Computed values

With PBEsol at r2SCAN's lattice, we obtain for Nb on Zr's site next to interstitial H in monoclinic ZrO2 [P21/c] (charge +1, C1 symmetry) a bond length H-O (at the defect) of 0.998 Å and a distance H···O (to the nearest acceptor that the defect's H faces) of 1.894 Å.